DFT results

DFT (PBEsol) gives the (100) surface of RbAgInCl6 (C2) (3.5 Å film) a computed band gap of 0.00 eV.
r2SCAN meta-GGA predicts that Ba2Al3GaO8 (P3) has a computed band gap of 4.34 eV.
HSEsol gives La2Ni2Au (Cmmm) a computed band gap of 0.00 eV.
r2SCAN meta-GGA gives TiNiAl2 (Cmcm) a computed band gap of 0.00 eV.
MS1 predicts that Rb3NbS2Te2 (Fmm2) has a computed band gap of 1.83 eV.
HISS predicts that a Ba2Y2Ge2O(100) slab (I4/mmm) (11.6 Å film) has a computed band gap of 0.00 eV.
HSE06 hybrid DFT gives BaSr2Mg2In2 (R-3m) a computed band gap of 0.00 eV.
HSE06 hybrid DFT predicts that a Ti2ZnN MAX phase(10-10) slab (7.8 Å film) has a computed band gap of 0.00 eV.